LDA gives Mg6ZnSi (Pm-3) (remark: doubtful) a density of states within about 0.2 eV of the Fermi energy of 0.298 states/eV per atom.